Fe₄Ni, film with its surfaces parallel to the (101̄1) planes, about 8 Å thick ({733} on the underlying cubic axes), with Cu for the outermost Fe by GAM -> magnetic moment per atom 2.10 Bohr magnetons per atom